Simulation summary

- AuMgBi in F-43m, at 3 GPa: HSE03 calculated E_gap 0.0 eV
- BaLiSb2Sc in I-4m2: r2SCAN0 calculated E_gap 1.5 eV
- CuGaY2 in Fm-3m: WC calculated E_gap 0.0 eV
- BiIn2LiS2 in I-4m2: HSE12 calculated E_gap 0.0 eV
- AlCd3O6Sc in R3m, in the unit cell of ScZn3AlO6: HSE06 hybrid DFT calculated E_gap 2.5 eV
- Hg7S5SeTe in R3m: r2SCAN meta-GGA calculated E_gap 0.0 eV
- Bi2La4PSb in P2/m: HISS calculated E_gap 0.0 eV
- ordered InSb0.75P0.25 in Cm, uniaxially strained by +2% along [001], zero transverse strain: HISS calculated E_gap 0.3 eV
- zinc-blende AlAs in F-43m, +3% shear strain between [001] and [110]: HSE06 hybrid DFT calculated E_gap 2.0 eV; vs expt.: unstrained AlAs (F-43m): band gap = 2.15 eV (300 K)
- P2PtSr in P2/m: HSE06 hybrid DFT calculated E_gap 0.0 eV
- CaO6TiY2 in R3, in the unit cell of CaIn2TiO6: HSE06 hybrid DFT calculated E_gap 5.5 eV
- ferroelectric LiTaO3 in R3c, +1.6% biaxial strain in the (10-10) plane, other dimensions held: evGW0@r2SCAN calculated E_gap 5.8 eV; vs expt.: unstrained LiTaO3 (R3c): band gap = 4.7 eV
- AlCaNi3Zn in P2/m: HISS calculated E_gap 0.0 eV
- lithium antimonide in Fm-3m: DFT-LDA calculated E_gap 0.7 eV; vs expt.: band gap = 1.25 eV (β)
- scandium(III) selenide in P2_1/m: DD-r2SCANH calculated E_gap 2.1 eV; vs expt.: Sc2Se3 (Fddd): band gap = 2.13 eV
- HfSSe in P3m1: DD-RSH-CAM calculated E_gap 1.1 eV